Relaxed structures from a DFT study of NF3 adsorbed on bare Cu2O(111)

They can include metastable forms and reference structures, such as a clean host or a free molecule. Learned potentials proposed many of the starting structures, and made any amorphous part.

A slab (Cu64F3NO32), relaxed in r2SCAN+rVV10 with the first 48 atoms held:
100
Lattice="11.9648 0 0 -5.9824 10.3618 0 0 0 26" pbc="T T F"
O 3.5 1.739 5
O 9.482 1.739 5
O 0.509 6.92 5
O 6.491 6.92 5
Cu -1.04 2.603 5.627
Cu 4.942 2.603 5.627
Cu -4.031 7.784 5.627
Cu 1.951 7.784 5.627
Cu 3.378 0.077 5.687
Cu 9.361 0.077 5.687
Cu 2.124 2.662 5.716
Cu 8.107 2.662 5.716
Cu 0.387 5.258 5.687
Cu 6.369 5.258 5.687
Cu -0.867 7.843 5.716
Cu 5.116 7.843 5.716
O 0.505 3.472 6.111
O 6.487 3.472 6.111
O -2.486 8.653 6.111
O 3.496 8.653 6.111
Cu -2.011 4.684 6.224
Cu 3.971 4.684 6.224
Cu -5.002 9.865 6.224
Cu 0.98 9.865 6.224
O -0.15 0.395 7.472
O 5.833 0.395 7.472
O -3.141 5.576 7.472
O 2.841 5.576 7.472
Cu 0.05 3.676 7.914
Cu 6.032 3.676 7.914
Cu -2.941 8.857 7.914
Cu 3.041 8.857 7.914
Cu 1.334 1.229 8.211
Cu 4.325 1.218 8.158
Cu 7.316 1.229 8.211
Cu 10.307 1.218 8.158
Cu -1.658 6.41 8.211
Cu 1.334 6.399 8.158
Cu 4.325 6.41 8.211
Cu 7.316 6.399 8.158
Cu 2.772 3.872 8.253
Cu 8.754 3.872 8.253
Cu -0.219 9.053 8.253
Cu 5.763 9.053 8.253
O 2.842 2.11 8.836
O 8.824 2.11 8.836
O -0.149 7.291 8.836
O 5.833 7.291 8.836
O -0.26 3.716 9.743
O 5.74 3.832 9.739
O -3.24 8.985 9.736
O 2.75 9.005 9.739
Cu -1.747 4.68 10.289
Cu 1.243 4.673 10.273
Cu -1.73 9.924 10.285
Cu 5.762 2.113 10.435
Cu 4.257 4.733 10.394
Cu 7.24 4.686 10.431
Cu -3.213 7.264 10.427
Cu 2.735 7.284 10.431
Cu 1.275 9.921 10.372
Cu -0.225 2 10.454
Cu -4.73 9.793 10.478
Cu 4.259 9.816 10.46
Cu 2.843 1.862 10.67
Cu 8.772 1.95 10.664
Cu -0.182 6.962 10.664
Cu 5.751 7.213 10.661
O 2.713 5.545 11.035
O 5.753 0.381 11.063
O 8.755 5.538 11.079
O 11.74 0.292 11.197
Cu -0.416 9.319 12.304
Cu 2.498 4.25 12.389
O 2.953 1.446 12.491
O 8.71 1.767 12.507
O -0.148 6.398 12.459
O 5.67 7.174 12.497
Cu 9.271 4.51 12.584
Cu 5.668 5.345 12.746
Cu 4.332 2.64 12.798
Cu 7.238 2.848 12.773
Cu 7.351 7.857 12.808
Cu 4.052 7.995 12.788
Cu 2.649 10.319 12.843
Cu 1.194 7.596 12.881
Cu -2.913 9.997 12.858
Cu 1.396 2.251 13.036
Cu -0.119 4.628 12.994
Cu -1.633 7.376 12.95
Cu 5.507 10.218 12.992
Cu 10.331 2.415 13.054
O 5.723 3.648 13.338
O -3.032 8.329 13.539
O 2.518 8.642 13.487
O -0.078 2.982 13.76
N 5.626 10.068 14.903
F 5.564 8.799 15.439
F 0.804 0.201 15.476
F 10.631 0.371 15.612

A slab (Cu64F3NO32), relaxed in r2SCAN+rVV10 with the first 48 atoms held:
100
Lattice="11.9648 0 0 -5.9824 10.3618 0 0 0 26" pbc="T T F"
O 3.5 1.739 5
O 9.482 1.739 5
O 0.509 6.92 5
O 6.491 6.92 5
Cu -1.04 2.603 5.627
Cu 4.942 2.603 5.627
Cu -4.031 7.784 5.627
Cu 1.951 7.784 5.627
Cu 3.378 0.077 5.687
Cu 9.361 0.077 5.687
Cu 2.124 2.662 5.716
Cu 8.107 2.662 5.716
Cu 0.387 5.258 5.687
Cu 6.369 5.258 5.687
Cu -0.867 7.843 5.716
Cu 5.116 7.843 5.716
O 0.505 3.472 6.111
O 6.487 3.472 6.111
O -2.486 8.653 6.111
O 3.496 8.653 6.111
Cu -2.011 4.684 6.224
Cu 3.971 4.684 6.224
Cu -5.002 9.865 6.224
Cu 0.98 9.865 6.224
O -0.15 0.395 7.472
O 5.833 0.395 7.472
O -3.141 5.576 7.472
O 2.841 5.576 7.472
Cu 0.05 3.676 7.914
Cu 6.032 3.676 7.914
Cu -2.941 8.857 7.914
Cu 3.041 8.857 7.914
Cu 1.334 1.229 8.211
Cu 4.325 1.218 8.158
Cu 7.316 1.229 8.211
Cu 10.307 1.218 8.158
Cu -1.658 6.41 8.211
Cu 1.334 6.399 8.158
Cu 4.325 6.41 8.211
Cu 7.316 6.399 8.158
Cu 2.772 3.872 8.253
Cu 8.754 3.872 8.253
Cu -0.219 9.053 8.253
Cu 5.763 9.053 8.253
O 2.842 2.11 8.836
O 8.824 2.11 8.836
O -0.149 7.291 8.836
O 5.833 7.291 8.836
O 5.7 3.713 9.74
O -0.165 3.952 9.739
O -3.28 8.889 9.739
O 2.832 9.129 9.741
Cu -1.765 4.685 10.329
Cu 4.273 4.758 10.303
Cu -4.703 9.938 10.303
Cu 1.227 9.862 10.312
Cu 5.677 1.98 10.402
Cu 1.334 4.838 10.383
Cu -3.3 7.158 10.408
Cu -1.781 9.715 10.444
Cu 4.328 10.019 10.386
Cu -0.118 2.245 10.453
Cu 7.198 4.535 10.455
Cu 2.877 7.422 10.454
Cu 2.811 1.861 10.665
Cu 8.985 2.193 10.67
Cu 5.796 7.044 10.664
Cu 0.02 7.375 10.67
O 5.673 0.256 11.079
O -0.156 0.513 11.065
O 8.665 5.439 11.098
O 2.834 5.689 11.066
O 2.769 1.564 12.503
O 9.189 2.33 12.513
Cu 3.191 4.531 12.521
O 5.755 6.75 12.501
O 0.23 7.512 12.513
Cu 6.185 9.728 12.529
Cu 6.831 0.458 12.566
Cu -2.142 5.645 12.591
Cu 9.209 0.531 12.944
Cu 4.332 2.453 12.94
Cu 1.493 2.841 12.881
Cu 7.437 2.791 12.875
Cu -1.236 3.291 12.864
Cu 5.666 4.937 12.859
Cu 0.245 5.71 12.931
Cu 7.321 7.646 12.918
Cu -1.518 7.982 12.872
Cu 4.485 8.031 12.884
Cu 1.755 8.485 12.886
Cu -3.291 10.116 12.869
O 5.826 3.263 13.53
O 0.286 4.012 13.525
O -3.139 8.434 13.517
O 3.282 9.198 13.543
F 8.713 4.785 14.879
F 7.078 6.034 15.531
N 8.237 5.468 16.022
F -2.883 6.542 16.062

A slab (Cu64F3NO32), relaxed in r2SCAN+rVV10 with the first 48 atoms held:
100
Lattice="11.9648 0 0 -5.9824 10.3618 0 0 0 26" pbc="T T F"
O 3.5 1.739 5
O 9.482 1.739 5
O 0.509 6.92 5
O 6.491 6.92 5
Cu -1.04 2.603 5.627
Cu 4.942 2.603 5.627
Cu -4.031 7.784 5.627
Cu 1.951 7.784 5.627
Cu 3.378 0.077 5.687
Cu 9.361 0.077 5.687
Cu 2.124 2.662 5.716
Cu 8.107 2.662 5.716
Cu 0.387 5.258 5.687
Cu 6.369 5.258 5.687
Cu -0.867 7.843 5.716
Cu 5.116 7.843 5.716
O 0.505 3.472 6.111
O 6.487 3.472 6.111
O -2.486 8.653 6.111
O 3.496 8.653 6.111
Cu -2.011 4.684 6.224
Cu 3.971 4.684 6.224
Cu -5.002 9.865 6.224
Cu 0.98 9.865 6.224
O -0.15 0.395 7.472
O 5.833 0.395 7.472
O -3.141 5.576 7.472
O 2.841 5.576 7.472
Cu 0.05 3.676 7.914
Cu 6.032 3.676 7.914
Cu -2.941 8.857 7.914
Cu 3.041 8.857 7.914
Cu 1.334 1.229 8.211
Cu 4.325 1.218 8.158
Cu 7.316 1.229 8.211
Cu 10.307 1.218 8.158
Cu -1.658 6.41 8.211
Cu 1.334 6.399 8.158
Cu 4.325 6.41 8.211
Cu 7.316 6.399 8.158
Cu 2.772 3.872 8.253
Cu 8.754 3.872 8.253
Cu -0.219 9.053 8.253
Cu 5.763 9.053 8.253
O 2.842 2.11 8.836
O 8.824 2.11 8.836
O -0.149 7.291 8.836
O 5.833 7.291 8.836
O -0.324 3.678 9.731
O 5.769 3.912 9.741
O 2.763 8.916 9.749
O -3.171 9.106 9.738
Cu -1.738 4.731 10.306
Cu 4.181 4.674 10.325
Cu 1.299 9.923 10.286
Cu -0.28 1.968 10.45
Cu 5.82 2.201 10.449
Cu 1.17 4.515 10.431
Cu 7.271 4.798 10.372
Cu 2.697 7.178 10.395
Cu -3.149 7.39 10.437
Cu -1.674 9.996 10.379
Cu 4.26 9.735 10.481
Cu -4.698 9.874 10.453
Cu 8.743 1.832 10.658
Cu 2.911 2.147 10.666
Cu -0.206 7.013 10.664
Cu 5.937 7.304 10.669
O 5.823 0.463 11.049
O 2.631 5.445 11.05
O -3.192 5.654 11.041
O 11.711 0.26 11.185
Cu 0.132 9.57 12.437
O 8.608 1.468 12.481
O 2.997 2.213 12.507
Cu 9.004 4.439 12.47
O -0.271 6.653 12.494
O 6.076 7.325 12.514
Cu 3.679 5.508 12.624
Cu 3.028 0.386 12.796
Cu 1.254 2.719 12.819
Cu -1.574 7.91 12.849
Cu -4.33 8.278 12.778
Cu 10.139 2.382 12.945
Cu 7.319 2.729 12.873
Cu 4.542 3.158 12.873
Cu -0.443 4.854 12.88
Cu 6.073 5.528 12.941
Cu 4.352 7.854 12.899
Cu 2.602 10.027 12.878
Cu 0.313 0.224 12.968
Cu 1.286 7.536 12.961
O -2.833 9.059 13.421
O -0.335 3.175 13.551
O 6.075 3.837 13.552
O 2.763 8.365 13.572
N 0.207 0.127 14.887
F 10.986 0.579 15.447
F 6.305 9.229 15.447
F 1.148 0.843 15.591

A slab (Cu64F3NO32), relaxed in r2SCAN+rVV10 with the first 48 atoms held:
100
Lattice="11.9648 0 0 -5.9824 10.3618 0 0 0 26" pbc="T T F"
O 3.5 1.739 5
O 9.482 1.739 5
O 0.509 6.92 5
O 6.491 6.92 5
Cu -1.04 2.603 5.627
Cu 4.942 2.603 5.627
Cu -4.031 7.784 5.627
Cu 1.951 7.784 5.627
Cu 3.378 0.077 5.687
Cu 9.361 0.077 5.687
Cu 2.124 2.662 5.716
Cu 8.107 2.662 5.716
Cu 0.387 5.258 5.687
Cu 6.369 5.258 5.687
Cu -0.867 7.843 5.716
Cu 5.116 7.843 5.716
O 0.505 3.472 6.111
O 6.487 3.472 6.111
O -2.486 8.653 6.111
O 3.496 8.653 6.111
Cu -2.011 4.684 6.224
Cu 3.971 4.684 6.224
Cu -5.002 9.865 6.224
Cu 0.98 9.865 6.224
O -0.15 0.395 7.472
O 5.833 0.395 7.472
O -3.141 5.576 7.472
O 2.841 5.576 7.472
Cu 0.05 3.676 7.914
Cu 6.032 3.676 7.914
Cu -2.941 8.857 7.914
Cu 3.041 8.857 7.914
Cu 1.334 1.229 8.211
Cu 4.325 1.218 8.158
Cu 7.316 1.229 8.211
Cu 10.307 1.218 8.158
Cu -1.658 6.41 8.211
Cu 1.334 6.399 8.158
Cu 4.325 6.41 8.211
Cu 7.316 6.399 8.158
Cu 2.772 3.872 8.253
Cu 8.754 3.872 8.253
Cu -0.219 9.053 8.253
Cu 5.763 9.053 8.253
O 2.842 2.11 8.836
O 8.824 2.11 8.836
O -0.149 7.291 8.836
O 5.833 7.291 8.836
O -0.323 3.679 9.732
O 5.769 3.912 9.741
O 2.765 8.919 9.75
O -3.173 9.106 9.738
Cu -1.738 4.731 10.307
Cu 4.181 4.676 10.326
Cu 1.299 9.924 10.286
Cu 5.82 2.201 10.449
Cu 1.171 4.517 10.432
Cu 7.271 4.798 10.372
Cu 2.697 7.181 10.395
Cu -3.15 7.391 10.437
Cu -1.676 9.995 10.379
Cu -0.28 1.969 10.451
Cu 4.261 9.737 10.482
Cu -4.699 9.875 10.455
Cu 8.743 1.835 10.659
Cu 2.909 2.15 10.666
Cu -0.205 7.016 10.664
Cu 5.936 7.305 10.669
O 5.822 0.463 11.049
O 2.631 5.449 11.049
O -3.192 5.655 11.041
O 11.712 0.261 11.189
Cu 0.135 9.574 12.44
O 8.61 1.472 12.482
O 2.993 2.217 12.507
Cu 9.004 4.441 12.471
O -0.27 6.659 12.495
O 6.075 7.325 12.515
Cu 3.679 5.511 12.624
Cu 3.026 0.389 12.794
Cu 1.251 2.725 12.819
Cu -1.574 7.915 12.849
Cu -4.333 8.28 12.779
Cu 10.14 2.385 12.949
Cu 7.319 2.731 12.874
Cu 4.54 3.16 12.873
Cu -0.443 4.861 12.882
Cu 6.072 5.528 12.941
Cu 4.353 7.856 12.902
Cu 2.605 10.031 12.882
Cu 0.304 0.228 12.974
Cu 1.287 7.54 12.963
O -2.835 9.063 13.419
O -0.336 3.182 13.554
O 6.073 3.837 13.553
O 2.764 8.369 13.575
N 0.218 0.135 14.893
F 11.01 0.602 15.468
F 6.308 9.236 15.453
F 1.176 0.841 15.584

A slab (Cu64F3NO32), relaxed in r2SCAN+rVV10 with the first 48 atoms held:
100
Lattice="11.9648 0 0 -5.9824 10.3618 0 0 0 26" pbc="T T F"
O 3.5 1.739 5
O 9.482 1.739 5
O 0.509 6.92 5
O 6.491 6.92 5
Cu -1.04 2.603 5.627
Cu 4.942 2.603 5.627
Cu -4.031 7.784 5.627
Cu 1.951 7.784 5.627
Cu 3.378 0.077 5.687
Cu 9.361 0.077 5.687
Cu 2.124 2.662 5.716
Cu 8.107 2.662 5.716
Cu 0.387 5.258 5.687
Cu 6.369 5.258 5.687
Cu -0.867 7.843 5.716
Cu 5.116 7.843 5.716
O 0.505 3.472 6.111
O 6.487 3.472 6.111
O -2.486 8.653 6.111
O 3.496 8.653 6.111
Cu -2.011 4.684 6.224
Cu 3.971 4.684 6.224
Cu -5.002 9.865 6.224
Cu 0.98 9.865 6.224
O -0.15 0.395 7.472
O 5.833 0.395 7.472
O -3.141 5.576 7.472
O 2.841 5.576 7.472
Cu 0.05 3.676 7.914
Cu 6.032 3.676 7.914
Cu -2.941 8.857 7.914
Cu 3.041 8.857 7.914
Cu 1.334 1.229 8.211
Cu 4.325 1.218 8.158
Cu 7.316 1.229 8.211
Cu 10.307 1.218 8.158
Cu -1.658 6.41 8.211
Cu 1.334 6.399 8.158
Cu 4.325 6.41 8.211
Cu 7.316 6.399 8.158
Cu 2.772 3.872 8.253
Cu 8.754 3.872 8.253
Cu -0.219 9.053 8.253
Cu 5.763 9.053 8.253
O 2.842 2.11 8.836
O 8.824 2.11 8.836
O -0.149 7.291 8.836
O 5.833 7.291 8.836
O -0.279 3.714 9.741
O 5.817 3.953 9.739
O 2.7 8.891 9.738
O -3.15 9.128 9.741
Cu 4.218 4.689 10.328
Cu -1.707 4.758 10.301
Cu -4.755 9.86 10.314
Cu 1.277 9.938 10.305
Cu -0.304 1.981 10.401
Cu 7.317 4.839 10.381
Cu 2.683 7.163 10.41
Cu 4.201 9.714 10.443
Cu -1.655 10.019 10.387
Cu 5.865 2.246 10.451
Cu 1.219 4.539 10.454
Cu -3.104 7.421 10.455
Cu 8.802 1.854 10.666
Cu 3.003 2.198 10.671
Cu -0.194 7.047 10.662
Cu 6 7.372 10.67
O 11.656 0.255 11.077
O 5.825 0.515 11.067
O 2.685 5.445 11.099
O -3.147 5.688 11.065
O 8.773 1.547 12.504
O 3.209 2.342 12.513
Cu 9.173 4.521 12.515
O -0.246 6.761 12.499
O 6.209 7.505 12.513
Cu 0.203 9.737 12.535
Cu 0.846 0.475 12.562
Cu 3.846 5.629 12.594
Cu 3.222 0.545 12.945
Cu 10.329 2.451 12.942
Cu 1.46 2.805 12.883
Cu 7.492 2.822 12.879
Cu 4.759 3.286 12.864
Cu -0.319 4.949 12.861
Cu 6.235 5.701 12.924
Cu 1.325 7.647 12.917
Cu -1.511 8.047 12.879
Cu 4.461 7.972 12.872
Cu -4.238 8.492 12.882
Cu 2.696 10.1 12.877
O -0.151 3.28 13.536
O 6.288 4 13.515
O 2.838 8.414 13.522
O -2.715 9.211 13.541
F 2.884 5.067 14.936
N 1.785 5.826 15.41
F 1.172 4.921 16.237
F 2.398 6.665 16.297

A slab (Cu64F3NO32), relaxed in r2SCAN+rVV10 with the first 48 atoms held:
100
Lattice="11.9648 0 0 -5.9824 10.3618 0 0 0 26" pbc="T T F"
O 3.5 1.739 5
O 9.482 1.739 5
O 0.509 6.92 5
O 6.491 6.92 5
Cu -1.04 2.603 5.627
Cu 4.942 2.603 5.627
Cu -4.031 7.784 5.627
Cu 1.951 7.784 5.627
Cu 3.378 0.077 5.687
Cu 9.361 0.077 5.687
Cu 2.124 2.662 5.716
Cu 8.107 2.662 5.716
Cu 0.387 5.258 5.687
Cu 6.369 5.258 5.687
Cu -0.867 7.843 5.716
Cu 5.116 7.843 5.716
O 0.505 3.472 6.111
O 6.487 3.472 6.111
O -2.486 8.653 6.111
O 3.496 8.653 6.111
Cu -2.011 4.684 6.224
Cu 3.971 4.684 6.224
Cu -5.002 9.865 6.224
Cu 0.98 9.865 6.224
O -0.15 0.395 7.472
O 5.833 0.395 7.472
O -3.141 5.576 7.472
O 2.841 5.576 7.472
Cu 0.05 3.676 7.914
Cu 6.032 3.676 7.914
Cu -2.941 8.857 7.914
Cu 3.041 8.857 7.914
Cu 1.334 1.229 8.211
Cu 4.325 1.218 8.158
Cu 7.316 1.229 8.211
Cu 10.307 1.218 8.158
Cu -1.658 6.41 8.211
Cu 1.334 6.399 8.158
Cu 4.325 6.41 8.211
Cu 7.316 6.399 8.158
Cu 2.772 3.872 8.253
Cu 8.754 3.872 8.253
Cu -0.219 9.053 8.253
Cu 5.763 9.053 8.253
O 2.842 2.11 8.836
O 8.824 2.11 8.836
O -0.149 7.291 8.836
O 5.833 7.291 8.836
O -0.248 3.69 9.738
O 5.697 3.875 9.724
O 2.715 8.955 9.735
O -3.228 9.084 9.725
Cu -1.706 4.691 10.285
Cu 1.242 9.94 10.317
Cu 5.635 2.17 10.444
Cu 7.214 4.749 10.352
Cu -3.204 7.358 10.426
Cu -1.786 10.036 10.397
Cu -0.18 1.981 10.476
Cu 1.254 4.515 10.466
Cu 4.171 4.573 10.524
Cu 2.746 7.242 10.465
Cu 4.221 9.709 10.543
Cu -4.638 9.994 10.534
Cu 8.761 1.843 10.666
Cu 2.733 2.151 10.704
Cu -0.243 6.993 10.657
Cu 5.868 7.272 10.674
O -3.203 5.587 10.944
O 5.737 0.444 11.07
O 2.684 5.515 11.127
O 11.674 0.263 11.194
Cu 8.975 4.391 12.407
Cu 2.81 0.555 12.471
O 8.63 1.517 12.498
Cu 1.346 2.737 12.478
Cu 4.114 2.899 12.508
O -0.381 6.65 12.483
O 5.964 7.234 12.516
Cu 0.071 9.592 12.499
Cu 7.22 2.69 12.739
Cu 5.916 5.39 12.685
Cu -1.694 7.926 12.721
Cu 4.247 7.882 12.733
Cu -4.457 8.241 12.693
Cu 2.538 10.063 12.822
Cu 0.326 0.396 12.925
Cu -0.438 4.845 12.855
Cu 2.623 4.922 12.865
Cu 1.172 7.53 12.944
Cu 10.183 2.397 12.952
O 5.76 3.652 13.095
O -2.944 9.136 13.098
O -0.235 3.156 13.434
O 2.665 8.379 13.45
F 3.846 1.507 13.935
F 0.836 0.506 14.636
F 2.579 4.365 14.555
N 2.152 2.185 15.058
O 2.352 2.135 16.128
